DD-r2SCANH gives Ga₂BN₂As in Imm2 a calculated band gap of 1.74 eV. BEEF-vdW predicts that NbRu₅Al₄ in P4/mmm has a calculated band gap of 0.00 eV.